When Ag₆RhF₁₂ in #148 is calculated with r2SCAN meta-GGA, the elastic constant C11 is 84.7 GPa, the elastic constant C12 is 57.4 GPa, the elastic constant C13 is 54.4 GPa, the elastic constant C33 is 80.9 GPa, the elastic constant C44 is 11.0 GPa and the elastic constant C14 is 0.5 GPa.
When HfTa₄Ir₅ in #123 is calculated with r2SCAN meta-GGA, the 450 nm reflectance is 54 %, the 550 nm reflectance is 49 %, the 633 nm reflectance is 43 % and the 650 nm reflectance is 41 %.
When CaIn3Sn2 in Cmmm is calculated with r2SCAN meta-GGA, the Re εr at 633 nm wavelength is -33 and the absorptive part ε2 of the complex permittivity for 633 nm light is 21.
We ran r²SCAN+SOC on AgMnSe2 in P-3m1 and found that its MAE per unit volume is -0.87 MJ/m³, its anisotropy energy E_ani is -0.44 meV per magnetic atom and its spin-only magnetisation is 0.57 T.
When Rb2NaAmI6 in R-3m is calculated with HSE06 hybrid DFT, the calculated band gap is 1.7 eV.
We ran r2SCAN meta-GGA on SrAu2ZnGa2 in P-3m1 and found that its 450 nm reflectance is 56 %, its 550 nm reflectance is 65 %, its 633 nm reflectance is 64 % and its 650 nm reflectance is 63 %.
We ran r2SCAN meta-GGA on Ba₂Au₃In in #69 and found that its formation energy from the elements is -0.7 eV/atom.
When Mg2Ga2Se5 in P-3m1 is calculated with r²SCAN+rVV10, the mean net atomic charge of Mg from Bader analysis is 1.68 e, the mean net atomic charge of Ga from Bader analysis is 1.08 e and the mean net atomic charge of Se from Bader analysis is -1.10 e.
We ran r2SCAN meta-GGA on Zr₃Co₂Ru in #123 and found that its Im ε_inter at ħω = 0.5 eV is 46, its Im ε_inter at ħω = 0.75 eV is 25, its Im ε_inter at ħω = 1 eV is 21, its Im ε_inter at ħω = 1.25 eV is 19, its Im ε_inter at ħω = 1.5 eV is 18 and its Im ε_inter at ħω = 2 eV is 19.
We ran r2SCAN meta-GGA on Cr₂MnFe in #216 and found that its 3d orbital population per Cr atom (occupied states) is 5.1, its DOS-weighted average of E − EF over occupied Cr 3d states is -2.56 eV, its 3d orbital population per Mn atom (occupied states) is 5.6, its DOS-weighted average of E − EF over occupied Mn 3d states is -3.09 eV, its 3d orbital population per Fe atom (occupied states) is 6.9 and its DOS-weighted average of E − EF over occupied Fe 3d states is -2.17 eV.
When Y₄Se₃S in #221 is calculated with r2SCAN meta-GGA, the mean net atomic charge of Y from Bader analysis is 1.69 e, the mean net atomic charge of Se from Bader analysis is -1.69 e and the mean net atomic charge of S from Bader analysis is -1.70 e.
We ran r2SCAN meta-GGA on Ti5AlSn3 in P63/mcm and found that its volume per atom is 18 Å3/atom.
We ran r²SCAN+SOC on MgZn₄S₅ in #156 and found that its VB spin splitting is 0.00 meV and its conduction-band spin splitting Δc is 0.00 meV.
When C₂H₂₀CuLi₂N₆O₂₂P₆ in #2 is calculated with HSE06 hybrid DFT, the magnitude of the largest Cu magnetic moment within atomic spheres is 0.81 Bohr magnetons.
We ran r²SCAN+U shifted to the HSE06 gap on Li₄Mn₃Sb(PO₄)₄ in #1 and found that its refractive index for 589 nm light polarised at an angle of 26° to the a-axis is 1.76, its refractive index at 589 nm at 38° to the c axis is 1.78 and its principal refractive index at 589 nm (54° from b) is 1.81.
We ran r²SCAN+rVV10 on La₂ZnBi₄ in #115 (remark: metallic, and in good metals electrons carry most of the heat) and found that its Pugh's ratio B/G is 1.80, its longitudinal wave velocity is 3.27 km/s, its transverse elastic wave velocity vt is 1.85 km/s, its Debye sound velocity vD is 2.06 km/s, its Debye temperature is 196 K and its minimum lattice thermal conductivity is 0.40 W/m-K.
When K3UO2F5 in I41/a is calculated with r2SCAN meta-GGA, the splitting between the lowest and second-lowest conduction bands is 0.00 eV, the effective mass of holes is 19 m_0, the hole DOS effective mass is 18 m_0, the VB effective density of states at 300 K is 2e+21 cm⁻³ and the splitting of the top two valence bands is 0.00 eV.
We ran r²SCAN+U on Tl₂CuCoF₆ in #139 and found that its site-resolved magnetic moment (Cu) is -0.75 Bohr magnetons and its site-resolved magnetic moment (Co) is 2.61 Bohr magnetons.
We ran r2SCAN meta-GGA on Ca₈PdAg₂ in #12 and found that its formation energy from the elements is -0.2 eV/atom.
When TlCuSnTe₃ in #11 is calculated with r²SCAN+rVV10, the average atomic basin volume of thallium from Bader analysis is 30.7 Å3, the average atomic basin volume of copper from Bader analysis is 14.5 Å3, the average atomic basin volume of tin from Bader analysis is 21.2 Å3 and the average atomic basin volume of tellurium from Bader analysis is 37.9 Å3.
When Sc₄PdAg in #216 is calculated with r2SCAN meta-GGA, the average atomic basin volume of scandium from Bader analysis is 14.5 Å3, the average atomic basin volume of palladium from Bader analysis is 32.1 Å3 and the average atomic basin volume of silver from Bader analysis is 30.5 Å3.
We ran r2SCAN meta-GGA on ZnCoON in #129 and found that its average atomic basin volume of zinc from Bader analysis is 11.3 Å3, its average atomic basin volume of cobalt from Bader analysis is 9.3 Å3, its average atomic basin volume of oxygen from Bader analysis is 12.8 Å3 and its average atomic basin volume of nitrogen from Bader analysis is 14.0 Å3.
We ran r2SCAN meta-GGA on ZrNbBi in #139 and found that its bare Drude plasma energy is 3.08 eV, its minimum Drude plasma frequency over polarization directions is 2.42 eV, its lowest plasmon frequency is 17.92 eV, its solar absorptance αs (opaque) is 47 %, its fraction of daylight transmitted by a 10-nm-thick film is 24 % and its spectral width of the indefinite-permittivity range is 0.00 eV.
When Sr₇CaMn₂Fe₆O₂₄ in #38 is calculated with HSE06 hybrid DFT, the magnitude of the largest Fe magnetic moment within atomic spheres is 3.54 Bohr magnetons and the magnitude of the largest Mn magnetic moment within atomic spheres is 2.81 Bohr magnetons.
When Pd(PO₄)(OH) in #2 is calculated with r2SCAN meta-GGA, the r2SCAN Eg w/o SOC is 1.23 eV.
We ran r²SCAN+rVV10 on CsPaS₃ in #221 and found that its formation energy from the elements is -1.8 eV/atom.
When CrMo₂Te₆ in #12 is calculated with r²SCAN+rVV10, the largest local spin moment inside an integration sphere is 2.95 Bohr magnetons.
We ran r2SCAN meta-GGA on La3Rh2Ir7 in R-3m and found that its intraband plasma frequency is 3.16 eV, its root-mean-square Fermi velocity is 2.81 ×10⁵ m/s, its product of resistivity and mean free path is 15.0 ×10⁻¹⁶ Ω m², its plasma frequency along the direction where it is lowest is 3.05 eV, its Drude plasma energy (maximum over directions) is 3.21 eV and its product of bulk resistivity and mean free path (ρ0λ) along the optimal axis is 14.2 ×10⁻¹⁶ Ω m².
When K₂NaNpSe₄ in #10 is calculated with r²SCAN+rVV10, the shortest Np–Se distance is 2.66 Å, the shortest Na–Se distance is 2.96 Å and the shortest K–Se distance is 3.18 Å.
We ran r2SCAN meta-GGA on Sr₂CoAsN in #123 and found that its Im ε_inter at ħω = 3 eV is 7.0 and its Im ε_inter at ħω = 5 eV is 6.5.
We ran r²SCAN+rVV10 on Y₄AgTe₂Se in #10 and found that its shear modulus is 30.9 GPa, its elastic modulus is 80.4 GPa, its lateral contraction ratio ν is 0.30, its ρ is 6.13 g/cc, its incompressibility K is 67.1 GPa and its AU is 2.2.
When monoclinic Li₂SO₄ is calculated with GW (G₀W₀@r²SCAN), the calculated band gap is 10.2 eV.